DFT results

CsRbHg₂ intermetallic (space group P1̄) was studied in r2SCAN+SOC (remark: doubtful: it includes the strain energy of another functional's geometry), where its mixing energy relative to CsHg and RbHg in the P1̄ structure equals 4.564 meV/atom.

CsRb₃Hg₄ intermetallic (space group P1) was studied in HSE12s+SOC (remark: doubtful: it includes the strain energy of another functional's geometry), where its mixing energy relative to CsHg and RbHg in the P1̄ structure equals 3.377 meV/atom.